Simulation summary

- CsIn4Se3 (#123): GGA-PBEsol (remark: doubtful: it includes the strain energy of another functional's geometry) ΔHf -0.30 eV/atom
- ordered In0.5Ga0.5Sb (#156): PW91 volume 33.1 A^3/atom